Q: What does r²SCAN give for LiGaSi (F-43m, no. 216)?
A: The lattice thermal conductivity along the most conductive direction at room temperature (BTE, r2SCAN) is 12.06 W m⁻¹ K⁻¹.

Task: estimate the r²SCAN result for Zn2SnGeAs4 (I-4, no. 82).
Answer: lattice thermal conductivity along the most conductive direction at room temperature (BTE, r2SCAN) 16.18 W m⁻¹ K⁻¹

Task: estimate the r²SCAN result for BaZnOTe (P63mc, no. 186).
Answer: lattice thermal conductivity along the most conductive direction at room temperature (BTE, r2SCAN) 5.35 W m⁻¹ K⁻¹

Q: What does r2SCAN+rVV10 give for InGa2Te3 (C2/m, no. 12)?
A: The lattice thermal conductivity along the most conductive direction at room temperature (BTE, r2SCAN) is 7.65 W m⁻¹ K⁻¹.